Simulation summary

Task: estimate the r²SCAN on r²SCAN+rVV10 geometries result for a surface N atom (bonded to H and 2 Si, and to Al of the adsorbate; 1.0 Å below the adsorbate-free surface's top heavy atom) beside intact adsorbed AlEt3 on amorphous Si<sub>3</sub>N<sub>4</sub> (NH<sub>2</sub>: 4.3 nm⁻², NH: 4.3 nm⁻²) (adsorbed at an areal density of 0.86/nm²) (remark: one small patch, and a learned potential made the glass; the surface is metastable, as it has a lower form).
Answer: Bader effective charge of nitrogen in the ground state -2.04 e and Q<sub>Bader</sub> of N (final state, incl. core-hole charge) -1.65 e

Q: What does r²SCAN on r²SCAN+rVV10 geometries give for an N atom (in C9H27N3Sn; bonded to H, 2 C and Sn) of reacted Sn(iPr)(NMe2)3 (turned into C9H27N3Sn (with H2 from the slab, on O)) on SiO<sub>2</sub>(101) (α-cristobalite, single SiOH: 4.9 nm⁻²) (adsorbed at an areal density of 0.61/nm²) (remark: other products may be lower)?
A: The Bader effective charge of nitrogen in the ground state is -1.21 e, the Q<sub>Bader</sub> of N (final state, incl. core-hole charge) is -1.23 e and the core-hole-induced increase in the adsorbate's Bader electron count (overestimates CT) is 0.09.